Calculated properties

formula	symmetry	method	minimum gold–tin bond distance d_min [Å]
AuSn2	R-3m	r2SCAN	2.80